A15 Cr3Ge | r²SCAN | heat of formation: 0.03 eV/atom
CuZr7O16 in P1 | r²SCAN | shear modulus G: 88 GPa | elastic modulus: 225 GPa
RbZn4As3 (rubidium zinc arsenide) in No. 123, (0 0 1)-oriented surface | r²SCAN (remark: may be polar) | specific surface energy: 0.72 J/m2
La5N4 in I4/m | r²SCAN | total magnetic moment per atom: 0.00 μB/atom
kyawthuite (bismuth antimonate) | r²SCAN | compression modulus: 99 GPa
NiMnSc2O6 in P21/c, (11-3) surface | r2SCAN+U | specific surface energy: 1.57 J/m2
GdBiO3 in R-3 | r²SCAN | atomic volume: 15.9 Å^3/atom
orthorhombic magnesium germanium nitride in No. 33 | G0W0 from r2SCAN (with r2SCAN's spin-orbit coupling added) | calculated G0W0+SOC direct band gap: 4.63 eV | calculated E_g,dir − E_g (G0W0+SOC): 0.00 eV
Ag16Al7SbB8O32 in No. 82 | HSE | calculated E_gap with SO coupling: 1.18 eV | crystallographic density D_x: 6.13 g/cm³ | formation energy with respect to competing phases: 124 meV/atom
BaPd(SeO3)2 in C2/c, (100) surface | r²SCAN | specific surface energy: 0.18 J/m2
Mg4TeO7 in No. 216 | HSE | calculated minimum direct energy gap: 2.63 eV | calculated E_gap with SO coupling: 2.63 eV | crystallographic density D_x: 3.56 g/cm³ | formation energy with respect to competing phases: 227 meV/atom
LiLa4RhO8 (lithium lanthanum rhodium oxide) in No. 65 | r²SCAN | atomic volume: 14.7 Å^3/atom
Zn6VO4(PO4)3 in No. 1 | r²SCAN | compression modulus: 35 GPa
Ni5O8 (nickel oxide) in No. 166, (01-15)-oriented surface | r2SCAN+U (remark: may be polar) | specific surface energy: 1.19 J/m2
YV6Sn6 intermetallic in No. 191 | r²SCAN | atomic volume: 18.4 Å^3/atom
Ir5ZnGa4 intermetallic in No. 123 | r²SCAN | atomic volume: 13.8 Å^3/atom
SrCuBi intermetallic in No. 194 | r2SCAN+rVV10 | total magnetic moment per atom: 0.00 μB/atom
Zr2CoCuGe2 in P3m1, (0001) surface | the study of adsorption in HSE06 (starting from r2SCAN's structures) | hydrogen adsorption energy calculated with the HSE06 hybrid functional: -1.07 eV | nitrogen adsorption energy calculated with the HSE06 hybrid functional: -3.98 eV | E_ads(H) − E_ads(N) (HSE06): 2.92 eV
Zr4CN in No. 12 | r²SCAN | atomic volume: 16.9 Å^3/atom
Bi7In8GaO24 in P1 | r2SCANh | total magnetic moment per atom: 0.00 μB/atom
Ta2W intermetallic in No. 139, (1 0 3)-oriented surface | r²SCAN | specific surface energy: 2.90 J/m2
BaMg11 intermetallic in No. 141 | r²SCAN | heat of formation: -0.06 eV/atom
GeW2O8 in P2/c, (100) surface | r²SCAN (remark: perhaps lowered by a distortion) | specific surface energy: 0.56 J/m2
Zn2SeS in No. 115 | G0W0 from r2SCAN (with r2SCAN's spin-orbit coupling added) | calculated G0W0+SOC direct band gap: 3.01 eV | calculated E_g,dir − E_g (G0W0+SOC): 0.00 eV
ScNbFe4 intermetallic in No. 216 | r²SCAN | compression modulus: 136 GPa
ZrSnO4 (zirconium tin oxide) in No. 65, Al_i | the study of a defect (r2SCAN, against HSE06's band edges, with one trapped carrier's self-interaction removed) | ΔH_f of the defect at E_F = E_VBM + E_g/2 in its most favorable growth limit: -0.52 eV | interstitial E_f at E_F = E_g/2 (elemental chemical potential): -4.58 eV
GdSc2N3 (gadolinium scandium nitride) in No. 164 | r²SCAN | weighted surface energy of the Wulff shape: 1.106 J/m2 | Wulff area fraction of the main facet family: 100 % | flatness of the equilibrium crystal habit: 1 | crystal elongation from the Wulff construction: 1 | Wulff shape sphericity Ψ: 0.81 | formation energy at a particle size of 5 nm: -1.841 eV/atom
HfTiN2 in R-3m, interstitial S | r²SCAN (remark: with one N atom pushed out of its site) | ΔV on adding one S atom: 24.9 Å³
Cu10Hg3Cd2Sn5S20 in No. 5, (1 1 6)-oriented surface | r²SCAN | specific surface energy: 0.47 J/m2
Mg2ZnSe2S in Cmc21 | HSE | calculated minimum direct energy gap: 3.54 eV
Rh3Pd intermetallic in No. 123, (1 0 2)-oriented surface | r²SCAN | specific surface energy: 2.07 J/m2
rubidium metatitanate in No. 63 | r2SCAN+rVV10 | total magnetic moment per atom: 0.00 μB/atom